First-principles data

Calculations on the band of the antisymmetric deformation of CH3 bonded to Sn (4 modes per cell) at the reacting site after the step O-SnMe3* + H2O → O-SnMe2(OH)* + CH4 (earlier: SnMe4 binds at O-H and loses Me as CH4) on OH-terminated amorphous InGaZnO<sub>4</sub> (6.9 OH nm⁻²) (supercell cross-section 1.2 nm²) with rev-vdW-DF2 (remark: not checked against measurements; one small patch, and a learned potential made the glass; the product may have lower forms) yield an integrated IR absorption intensity per cell, polarised along the surface normal of 3.2 km/mol.

Calculations on the band of the C-H stretch of CH2 bonded to C and Ru (the higher in wavenumber of 2 such; one mode per cell) at the reacting site after the step Pt(MeCp)Me3 → C9H15Pt* + H* (Pt(MeCp)Me3 dissociates at a C-H bond of the ring's methyl) on Ru(0001) + 1/4 ML O (hcp hollows, 2×2) (supercell cross-section 1.0 nm²) with DFT (PBEsol) (remark: not checked against measurements; the product may have lower forms) yield an integrated IR absorption intensity per cell, polarised along the surface normal of 4.0 km/mol.

With DFT (PBEsol), we obtain for the band of the O-H stretch of weakly hydrogen-bonded OH bonded to Si (the higher in wavenumber of 2 such; one mode per cell) at the reacting site after the step Hf-O-H* + AlMe3 → Hf-O-AlMe2* + CH4 (earlier: HfCl4 binds at O-H and loses Cl as HCl, then H2O replaces the grafted group's Cl with OH, releasing HCl (three times)) on α-cristobalite SiO<sub>2</sub>(101) with a single-silanol density of 4.9 nm⁻² (supercell cross-section 1.6 nm²) (remark: not checked against measurements; the product may have lower forms; rough, from few k-points) an absolute IR intensity A per cell (E ∥ surface, both directions summed) of 210 km/mol.

With DFT (PBEsol), we obtain for the band of the rock of CH3 bonded to N (the 3rd highest in wavenumber of 3 such; 2 modes per cell) at the reacting site after the step N-H* + Mo(NtBu)2(NMe2)2 → N-Mo(NtBu)2(NMe2)* + HNMe2 on β-Si3N4(0001) with 6.0 NH2 and 6.0 NH per nm² (1.5 nm² cell) (remark: not checked against measurements; the product may have lower forms; rough, from few k-points) an absolute IR intensity A per cell (E ∥ surface, both directions summed) of 3.2 km/mol.

With DFT (PBEsol), we obtain for the band of the rock of CH3 bonded to C (mixed with the C-C stretch of CH3 bonded to C; rock of CH2 bonded to C and N; the higher in wavenumber of 2 such; 7 modes per cell) at the reacting site after the step Si-H* + Hf(NEt2)4 → Si-Hf(NEt2)3* + HNEt2 on H-terminated Si(100)-(2×1) (one H per dimer atom) (supercell cross-section 1.2 nm²) (remark: not checked against measurements; the product may have lower forms) an integrated IR absorption intensity per cell, polarised along the surface normal of 3.6 km/mol.

With rev-vdW-DF2, we obtain for the band of the O-H stretch of hydrogen-bonded OH bonded to two Al (the higher in wavenumber of 2 such; 3 modes per cell) at the reacting site after the step O-H* + Si(nPr)Cl3 → O-Si(nPr)Cl2* + HCl on hydroxylated α-Al2O3(0001), with 15.3 bridging OH per nm² (1.4 nm² cell) (remark: not checked against measurements; the product may have lower forms) an integrated IR absorption intensity per cell, polarised along the surface normal of 210 km/mol.

Calculations on the band of the C-C stretch of CH bonded to two C and Hf (the lower in wavenumber of 2 such; 2 modes per cell) at the reacting site after the step O-H* + HfCp2Cl2 → O-Hf(C5H5)2Cl* + HCl on HfO<sub>2</sub>(-111) (monoclinic, hydroxylated, terminal OH 2.3/nm², bridging OH 2.3/nm²) (supercell cross-section 1.3 nm²) with r2SCAN+rVV10 (remark: not checked against measurements; the product may have lower forms) yield an integrated IR absorption intensity per cell, polarised along the surface normal of 0.3 km/mol.

With r2SCAN+rVV10, we obtain for the band of the antisymmetric deformation of CH3 bonded to N (2 modes per cell) at the reacting site after the step NMe2* → NMe* + CH3* (earlier: NMe2 is adsorbed alone) on bare Mo(110) (1.1 nm² cell) (remark: not checked against measurements; the product may have lower forms) an integrated IR absorption intensity per cell, polarised along the surface normal of 0.0 km/mol.

With DFT (PBEsol), we obtain for the band of the rock of NH2 bonded to Al (the lower in wavenumber of 2 such; 2 modes per cell) at the reacting site after the step N-H* + HfCl4 → N-HfCl3* + HCl on (10-10) surface of AlN with one NH<sub>2</sub> group bonded to each outermost aluminum and one hydrogen atom to each outermost nitrogen (supercell cross-section 0.9 nm²) (remark: not checked against measurements; the product may have lower forms; less sure, as it couples to atoms that were held) an integrated IR absorption intensity per cell, polarised along the surface normal of 0.4 km/mol.

With DFT (PBEsol), we obtain for the band of the torsion of CH3 bonded to N (one mode per cell) at the reacting site after the step SiMe3* → SiMe2* + Me* (earlier: SiMe3(NMe2) dissociates at its bond to NMe2) on clean Al(111) (supercell cross-section 1.1 nm²) (remark: not checked against measurements; the product may have lower forms) an integrated IR absorption intensity per cell, polarised along the surface normal of 0.3 km/mol.